Calculated properties

Formula	Symmetry	Functional	Eg (r2SCAN, no SOC) [eV]
YAlSe3	Pm	r²SCAN	2.02
Ca6N3H2I	P-3m1	r²SCAN	2.33
ordered Cs1.5K0.5Se	P-4m2	r²SCAN	2.11
ordered Cs0.6Li0.4Br	Imm2	r²SCAN	5.19
C9H7I2Mo	P-1	r²SCAN	1.14
LiSbBr4	P2/m	r²SCAN	2.01
KHfO(AsO4)	C2/c	r²SCAN	3.75
Bi2Se2S	R3m	r²SCAN	0.90